Compound & Space group & Case & Method & Remark & ⁸⁷Sr hyperfine principal value A$_1$ (ordered by increasing magnitude) [MHz] & Intermediate-magnitude principal value of the ⁸⁷Sr hyperfine tensor [MHz] & ⁸⁷Sr hyperfine principal component A$_{zz}$ (largest in magnitude) [MHz] \\
\hline
monoclinic HfO2 & P21/c & Sr on Hf's site next to Ta on Hf's site, charge -2, spin 1/2, about C1 symmetry, nucleus: Sr with 7 O at 2.28 to 2.47 Å, part of the defect, 3.32 Å from the atom with the most spin & HSE06 & the isotropic part lacks core polarization & 0.06 & 0.08 & -0.24 \\